DFT results

crystal & theory & remark & result \\
\hline
Ta(110) grown on CdZnTe2(100) [zincblende (110)] & r²SCAN+rVV10 & this method failed a lab check: work of separation & work of separation 2.04 J/m² \\
LiO(10-10)/Ba2ZrO4(001) heterojunction & r²SCAN+rVV10 with HSE06 band edges & - & valence offset (film less substrate) -0.50 eV; conduction offset (film less substrate) -0.74 eV \\
hexagonal GaN(11-20)/MgIn2S4(100) heterojunction & r²SCAN+rVV10 with HSE06 band edges & - & valence offset (film less substrate) -0.42 eV; conduction offset (film less substrate) 0.05 eV \\
GaN(000-1) contacted by TaAl3 & r²SCAN with HSE06 band edges & this method failed its lab check & electron barrier 1.41 eV; hole barrier 1.74 eV \\
WS2(0001)/Ag2SO4(111) heterojunction & r²SCAN+rVV10 with HSE06 band edges & - & valence offset (film less substrate) 0.56 eV; conduction offset (film less substrate) -1.10 eV \\
AlxGa1−xP (x = 0.3125)/AlAs1−xPx (x = 0.5625) heterojunction on a (001) GaP substrate & HSE06+SOC & - & electron barrier from the first layer into the second -0.390 eV; hole barrier from the first layer into the second 0.045 eV; calculated first layer's gap 2.218 eV; calculated second layer's gap 1.872 eV \\
largely disordered BaRe on amorphous HfO2 & r2SCAN meta-GGA & a learned potential made the glass & work function of the parted electrode 2.451 eV; unrelaxed work of separation 2.651 J/m² \\
vertical PtSTe/MoxW1−xSe2 (x = 0.5) heterostructure of monolayers & r²SCAN+rVV10 & - & binding energy 15.99 meV/Å²; spacing 3.694 Å; interface dipole -0.077 eV \\
SrCl2(110)/PrNbO4(110) heterojunction & r²SCAN+rVV10 with HSE06 band edges & 4f levels left out & valence offset (film less substrate) -0.28 eV; conduction offset (film less substrate) 1.13 eV \\
Bi2SiO5(100)/MoO3(100) heterojunction & r²SCAN+rVV10 with HSE06 band edges & - & valence offset (film less substrate) 2.00 eV \\
SrGeTeO6(11-22)/GeSb2Te4(0001) heterojunction & r²SCAN+rVV10 with HSE06 band edges & - & valence offset (film less substrate) -3.08 eV \\
Sc5Si3(10-10) grown on MgTe2(110) & r²SCAN+rVV10 & - & shortest distance across 2.73 Å; interface dipole -1.03 eV \\
NbTe2(20-1) grown on Ti3O(10-11) & r²SCAN+rVV10 & - & work of separation 2.23 J/m²; shortest distance across 2.60 Å; contact potential 1.44 eV \\
Nb3Pt on c-BN(001) & r²SCAN with HSE06 band edges & this method failed its lab check & electron barrier 3.62 eV; hole barrier 2.16 eV \\
Bi(01-12) grown on AgAlTe2(101) & r²SCAN+rVV10 & - & shortest distance across 2.82 Å; interface dipole -1.08 eV \\
CdxZn1−xO (x = 0.1875)/ZnO heterojunction on a (10−10) ZnO substrate & HSE06+SOC & - & electron barrier from the first layer into the second 0.424 eV; calculated first layer's gap 1.954 eV; calculated second layer's gap 2.471 eV \\
BeTe(001) contacted by Sc3CoC4 & r²SCAN with HSE06 band edges & this method failed its lab check & electron barrier 0.90 eV; hole barrier 1.51 eV \\
AlB2-type YSi2(10-11) grown on NbIr(100) & r²SCAN+rVV10 & - & work of separation 4.09 J/m²; shortest distance across 2.34 Å; contact potential -0.39 eV \\
Ti3Ta on amorphous HfO2 & r²SCAN with HSE06 band edges & a learned potential made the glass; doubtful & hole barrier 4.315 eV \\
β-Ga2O3(001) contacted by ScZn & r2SCAN meta-GGA & - & interface energy -3.76 J/m² \\
MnPt(110) grown on BiF3(101) & r²SCAN+rVV10 & this method failed a lab check: work of separation & work of separation 1.03 J/m² \\
Pm-3m SrZrO3(100) on F-43m ZnS(110) & r²SCAN+rVV10 & - & work of separation 0.79 J/m²; shortest distance across 1.95 Å; interface dipole -2.61 eV \\
Be3Co on amorphous HfO2 & r²SCAN with HSE06 band edges & a learned potential made the glass; doubtful & hole barrier 4.30 eV \\
V3Sn(100) on an AlN(10-10) substrate & r²SCAN+rVV10 with HSE06 band edges & this method failed a lab check: a barrier's change between two metals on one substrate & electron barrier 2.13 eV; hole barrier 3.52 eV \\